amorphous Al2O3 with 7.2 OH/nm², reaction O-H* + MoO2Br2 → O-MoO2Br* + HBr at a full inhibitor layer of (dimethylamino)trimethylsilane (bound by SiMe3(NMe2) + H* → SiC3H9* + C2H7N; 2.7 per nm²), less one molecule per cell,, 1.11 nm² surface unit cell, gas-phase pressure of 10 Pa | transition-state theory on rev-vdW-DF2//r2SCAN+rVV10 (remark: not checked against measurements; one patch of a glass that a learned potential made; the slab has a lower form; with estimated vibrations) | Arrhenius activation energy at 400 °C, relative to the adsorbed state 0.64 eV | base-10 logarithm of the unimolecular rate constant from the adsorbed state in s⁻¹ at 400 °C 8.5 | log10(k_−1/s⁻¹) for the reverse step at 400 °C 12.3 | activation energy from the local Arrhenius slope for gaseous product desorption at 400 °C 0.25 eV | log10 of the first-order rate constant for desorption of the gaseous product in s⁻¹ at 400 °C 12.9 | log10 of the reaction probability at 400 °C -0.3
amorphous SiO2 with 4.1 OH per nm², reaction O-H* + SiH(NMe2)3 → O-SiH(NMe2)2* + HNMe2 (SiH(NMe2)3 = tris(dimethylamino)silane) at a full inhibitor layer of (dimethylamino)trimethylsilane (bound by SiMe3(NMe2) + H* → SiC3H9* + C2H7N; 2.8 per nm²), less one molecule per cell,, 1.45 nm² cell, gas at 10 Pa | transition-state theory on HSE06-D3(BJ)//r2SCAN+rVV10 (remark: not checked against measurements; a higher saddle may lie on the way; an unconfirmed saddle; one patch of a glass that a learned potential made; the slab has a lower form; with estimated vibrations) | Arrhenius activation energy at 250 °C, relative to the adsorbed state 1.04 eV | base-10 logarithm of the unimolecular rate constant from the adsorbed state in s⁻¹ at 250 °C 1.2 | log10 of the reaction probability at 250 °C -10.9
amorphous Si3N4 with 4.3 NH2 and 4.3 NH per nm², carrying the product of N-H* + MoCl5 → N-MoCl4* + HCl, reaction MoCl4* + H2 → MoHCl3* + HCl, 1.16 nm² cell, gas at 10 Pa | transition-state theory on rev-vdW-DF2//r2SCAN+rVV10 (remark: not checked against measurements; its edge-sharing tetrahedra may be unusually reactive; one patch of a glass that a learned potential made; the precursor's own reaction is doubtful; the slab has a lower form) | Arrhenius activation energy at 250 °C, relative to the adsorbed state 0.99 eV | base-10 logarithm of the unimolecular rate constant from the adsorbed state in s⁻¹ at 250 °C 0.1 | log10 of the reaction probability at 250 °C -12.6
bare ruthenium(0001), reaction Hf(OtBu)4 → C16H35HfO4* + H* (by C-H scission; Hf(OtBu)4 = tetrakis(tert-butoxo)hafnium) at a full inhibitor layer of butanal (bound by butanal → C4H7O* + ½ H2; 3.8 per nm²), 1.57 nm² surface unit cell, gas-phase pressure of 10 Pa | transition-state theory on rev-vdW-DF2//r2SCAN+rVV10 (remark: not checked against measurements; the inhibitors move aside, over an unknown barrier; with estimated vibrations) | Arrhenius activation energy at 250 °C, relative to the adsorbed state 1.63 eV | base-10 logarithm of the unimolecular rate constant from the adsorbed state in s⁻¹ at 250 °C -4.4 | log10(k_−1/s⁻¹) for the reverse step at 250 °C 12.3 | log10 of the reaction probability at 250 °C -17.6
clean (100) surface of TiN, reaction [C6H6N]* + MoOCl4 → Cl* + [C6H6N]MoOCl3 at a full inhibitor layer of aniline (bound by aniline → C6H6N* + ½ H2; 4.5 per nm²), 1.78 nm² surface unit cell, gas-phase pressure of 10 Pa | transition-state theory on r2SCAN+rVV10 (remark: not checked against measurements; an unconfirmed saddle; its electronic state is in doubt; other bonds change too; the adsorbed precursor is ionized, so this holds only at about one per cell; with estimated vibrations) | Arrhenius activation energy at 400 °C, relative to the adsorbed state 0.37 eV | log10 of the pre-exponential factor for the reaction from the adsorbed state in s⁻¹ at 400 °C 10.9 | base-10 logarithm of the unimolecular rate constant from the adsorbed state in s⁻¹ at 400 °C 8.1
bare W(110), reaction WCl5 → WCl4* + Cl* at a full inhibitor layer of aniline (bound by aniline → C6H6N* + ½ H2; 2.0 per nm²), 1.48 nm² cell, gas at 10 Pa | transition-state theory on optB88-vdW//r2SCAN+rVV10 (remark: not checked against measurements; from a constrained structure, not a true saddle; the inhibitors move aside, over an unknown barrier; with estimated vibrations) | Arrhenius activation energy at 400 °C, relative to the adsorbed state 0.57 eV | base-10 logarithm of the unimolecular rate constant from the adsorbed state in s⁻¹ at 400 °C 9.0 | log10(k_−1/s⁻¹) for the reverse step at 400 °C 6.5 | log10 of the forward turnover frequency in s⁻¹ at 400 °C, neglecting the reverse reaction 4.0